Calculated properties

At the rev-vdW-DF2 level, MoCl on C-precovered Mo(110) (5.3 C/nm²) (1.12 nm² of surface per periodic cell) (remark: the surface itself rearranges; the layer rearranges into a higher form than its reference, and a lower one may exist; the layer has a lower arrangement that the search missed) shows a nearest-neighbor distance from adsorbate Mo to surface Mo of 2.60 angstrom, a shortest Cl-Mo distance (adsorbate Cl, surface Mo) of 2.40 angstrom and an adsorbate Mo–Cl bond length of 2.49 angstrom.